Simulation summary

crystal, system, theory, remark, log10 of the relative uptake rate on Mo(110) versus ZrO2 at 150 °C, log10 of the relative uptake rate on Mo(110) versus ZrO2 at 250 °C, log10 of the relative uptake rate on Mo(110) versus ZrO2 at 350 °C
bare Mo(110) vs. monoclinic ZrO2(-111) hydroxylated to 4.5 nm⁻² bridging OH, "initial uptake of dicarbonyl(methylcyclopentadienyl)(nitrosyl)molybdenum with no inhibitor, P_prec = 10 Pa", transition-state theory on optB88-vdW//r2SCAN+rVV10 (no better than guessing on published processes), "r2SCAN+rVV10 missed its lab check on sticking probabilities; first steps on ideal surfaces, not a film's selectivity; this approach missed its lab check on selectivity; uptake on Mo(110) may be too high", 4.4, 4.6, 4.8